Crystal, Space group, System, Theory, Result
hexagonal Hf2Mn3Ge, "P63/mmc, #194", -, HISS, density of states N(E) averaged over approximately E_F ± 0.4 eV 0.412 states/eV per atom; spin polarization around the Fermi energy -26.87 %; largest local spin magnetic moment μ_spin 3.546 μB
orthorhombic Ca2PtAu, "Amm2, #38", "(010) facet, film thickness 5.8 Å", HSE06, work function Φ 3.1 eV